| Compound | Space group | Case | Functional | Result |
|---|---|---|---|---|
| BaCdAg2Zn | F222 | - | WC | mean density of states in a window of roughly ±0.2 eV centred on E_F 0.493 states/eV per atom |
| ZnMg4O5 | I4/mmm, tetragonal | +2.4% biaxial strain in the (001) plane | DFT-PBEsol | cell volume per atom 9.7 Å³/atom |